Task: estimate the MACE-MPA-0 (machine-learned potential) result for MgGeN$_2$ in #160.
Answer: Hill-averaged shear modulus G$_H$ 64.12 GPa, polycrystalline Young's modulus (Hill) 163.9 GPa, C11 238.6 GPa, C12 75.78 GPa, C13 50.35 GPa and C33 277.6 GPa

Task: estimate the LDA result for Co$_2$NiSi$_6$ in #164.
Answer: near-Fermi-level density of states (DOS, window half-width ≈ 0.2 eV) 0.229 states/eV per atom